## orthorhombic Ba7Ag8C32 (barium silver carbide) in Pmmm
r²SCAN+rVV10 results
elastic shear modulus: 53 GPa
modulus of elasticity: 131 GPa

## K2V3O8 in P4bm
r²SCAN+U results
elastic shear modulus: 19 GPa
modulus of elasticity: 50 GPa

## RbMo2O4 in P21/m
DFT-r2SCAN results
elastic shear modulus: 41 GPa
modulus of elasticity: 107 GPa

## monoclinic Ge1 Nb1 O6 Y1 in P2_1/c
DFT-r2SCAN results
elastic shear modulus: 72 GPa
modulus of elasticity: 186 GPa

## tetragonal In4SnBi2Te (indium tin bismuth telluride) in I-42m
r²SCAN+rVV10 results
elastic shear modulus: 17 GPa
modulus of elasticity: 44 GPa

## NiRh8 in I4/mmm
DFT-r2SCAN results
elastic shear modulus: 146 GPa
modulus of elasticity: 372 GPa

## hexagonal intermetallic HfPt in P6_3/mmc
DFT-r2SCAN results
elastic shear modulus: 37 GPa
modulus of elasticity: 105 GPa

## tetragonal intermetallic V2Tc in I4/mmm
DFT-r2SCAN results
elastic shear modulus: 118 GPa
modulus of elasticity: 304 GPa

## rhombohedral Cd1 Ga4 Sb4 Te4 Zn3 in R3m
r²SCAN+rVV10 results
elastic shear modulus: 27 GPa
modulus of elasticity: 69 GPa

## CaPb3 in Pm-3m
DFT-r2SCAN results
elastic shear modulus: 19 GPa
modulus of elasticity: 50 GPa

## rhombohedral B1 Ba2 F3 O3 Zn1 in R3m
DFT-r2SCAN results
elastic shear modulus: 35.4 GPa
modulus of elasticity: 90.5 GPa

## trigonal Ti6C5 (titanium carbide) in P3_112
DFT-r2SCAN results
elastic shear modulus: 173 GPa
modulus of elasticity: 410 GPa

## tetragonal Y2NiCuC2 (yttrium nickel copper carbide) in I4/mmm
DFT-PBEsol results
elastic shear modulus: 66 GPa
modulus of elasticity: 170 GPa

## orthorhombic Al3 As1 S3 in Cmc2_1
r²SCAN+rVV10 results
elastic shear modulus: 31 GPa
modulus of elasticity: 77 GPa

## monoclinic rhodium monogermanide in P2_1/c
DFT-r2SCAN results
elastic shear modulus: 81 GPa
modulus of elasticity: 209 GPa

## enargite-type copper selenophosphate
DFT-r2SCAN results
elastic shear modulus: 31 GPa
modulus of elasticity: 82 GPa

## Ti2Mo2Ru in I4/mmm
DFT-r2SCAN results
elastic shear modulus: 108 GPa
modulus of elasticity: 278 GPa

## orthorhombic Sb1 Te5 in C222_1
r²SCAN+D4 results
elastic shear modulus: 8 GPa
modulus of elasticity: 19 GPa

## monoclinic Sr9Bi2Te6 (strontium bismuth telluride) in P2_1/c
r²SCAN+rVV10 results
elastic shear modulus: 19 GPa
modulus of elasticity: 47 GPa

## monoclinic Ag2 Hg1 Se1 Si1 Te3 in Cm
r²SCAN+rVV10 results
elastic shear modulus: 11 GPa
modulus of elasticity: 31 GPa

## rhombohedral NaBa3TaO6 (sodium barium tantalum oxide) in R-3c
DFT-r2SCAN results
elastic shear modulus: 44 GPa
modulus of elasticity: 113 GPa

## cubic InGa7Sb8 (indium gallium antimonide) in F-43m
r²SCAN+rVV10 results
elastic shear modulus: 32 GPa
modulus of elasticity: 81 GPa

## monoclinic cupric metaphosphate in C2/c
DFT-r2SCAN results
elastic shear modulus: 28 GPa
modulus of elasticity: 69 GPa

## cubic SmPaO4 (samarium protactinium oxide) in Fd-3m
DFT-r2SCAN results
elastic shear modulus: 92 GPa
modulus of elasticity: 239 GPa